DFT results

low-density amorphous structure of InGaZnO4 at 5.53 grams per cubic centimetre, O atom (bonded to 2 In and 2 Ga; 2.83 Å from the defect) at an O vacancy holding one H (charge -1; as H on metal; the missing O was bonded to 2 In and 1 Zn; nearest metals In at 2.0 Å, In at 2.1 Å, Zn at 2.7 Å, Zn at 3.5 Å and In at 3.6 Å) | r²SCAN (remark: not checked against measurements; a learned potential made the glass; it may ionize in a larger cell; metals trap two of the electrons, and in HSE06 such forms are almost never as stable as charge +1; without the cell's charged background, about 0.2 eV higher per unit of positive charge; with the core hole its sign may differ) | O 1s BE shift (initial state only) vs. mean O BE of the defect-free film 0.10 eV | initial-state contribution to the O 1s binding energy shift, referenced to the same atom with no defect present 0.13 eV
OH-terminated amorphous SiO2 (4.1 OH nm⁻²), (2,4-dimethylpentadienyl)(ethylcyclopentadienyl)ruthenium adsorbed on a full inhibitor layer of (dimethylamino)trimethylsilane (bound by SiMe3(NMe2) + H* → SiC3H9* + C2H7N; 2.8 per nm²), 1.45 nm² supercell, gas pressure 10 Pa | transition-state theory on HSE06-D3(BJ)//r2SCAN+rVV10 (remark: not checked against measurements; one patch of a glass that a learned potential made; the slab has a lower form; with estimated vibrations) | base-10 logarithm of the equilibrium fractional coverage of the intact adsorbate at 250 °C, without reactions -10.0
baddeleyite-type HfO2, migration of the H interstitial, path: the lowest for long-range travel within one plane, charge +1 | GGA-PBEsol (remark: not checked against measurements) | migration barrier Em 0.50 eV
bare Mo(110) surface, C atom (bonded to 3 H and Si, and to Mo of the surface; one of 2 alike) of intact adsorbed SiMe3(NHSiMe3), adsorbed at a surface density of 0.89 × 10¹⁴ per cm² | RPBE ΔSCF on r2SCAN+rVV10 geometries (remark: not checked against measurements) | core-level C 1s binding-energy shift (relative to C bonded to 3 H and Si in gaseous SiMe3(NHSiMe3), after adding the adsorbate-free surface's work function) -1.08 eV
WOCl2 → WOCl + Cl (gas phase) | CCSD(T)//ωB97X-D3(BJ) (remark: not checked against measurements; some of this molecule's thresholds have a large triples correction; a ground state's spin is unsure) | ΔE_diss(0 K) 4.58 eV
Ru(0001)-(2×2)-O (0.25 ML, hcp sites) after adsorption of 7.9 Cl/nm², removal of one surface atom as RuCl(g), cell area 1.01 nm² | rev-vdW-DF2//r2SCAN+rVV10 (remark: not checked against measurements; an upper bound) | energy required for removal at the least strongly held site found, any ligands being taken from the surface 6.86 eV
bare Si(100), with buckled dimers (p(2×2)), one impact of a neutral 12 eV He atom, incident along the normal, aimed at a point 0.1 Å from the middle of the widest gap between the top atoms, on a line that passes 2.00 Å from Si 1.4 Å below the top and 0.10 Å from Si 2.7 Å below the top, slab at 0 K, at the moment of the greatest force on the projectile | r2SCAN molecular dynamics (remark: one trajectory, not a mean) | force F exerted on the projectile 28.1 eV/Å | projectile distance to the closest silicon atom 1.04 Å | height of the topmost host atom minus that of the projectile 1.70 Å | projectile KE 0.25 eV
corundum (Al2O3), Ta interstitial, charge +3, atom: Al with 3 O at 1.76 Å, 2.5 Å from the defect | r2SCAN ΔSCF (remark: such values missed their lab check, which had only other elements) | change in aluminum 2p binding energy from its perfect-crystal value -0.47 eV | initial-state contribution to the Al 2p core-level shift relative to the perfect crystal 0.08 eV | final-state term of the Al 2p CLS (referenced to the defect-free bulk) -0.55 eV
TiN (Fm-3m, no. 225), free-standing (100) nanofilm (thickness 0.64 nm), slab of 3 atomic layers, ordered F adlayer (5.6 atoms/nm²) on the top surface | PBEsol on rescaled r2SCAN geometries | electronic density of states D(EF) per atom of the conducting material 0.326 states/(eV atom)
stack of α-In2Se3-type In2S3 (fourfold side up), α-In2Se3-type In2S3 (fourfold side down) and α-In2Se3-type In2S3 (fourfold side up) (bottom to top) in AcBbA BcCaB CbAaC stacking, bottom-up stacking notation, uppercase anions | rev-vdW-DF2 (remark: not checked against measurements) | calculated energy band gap 0.8 eV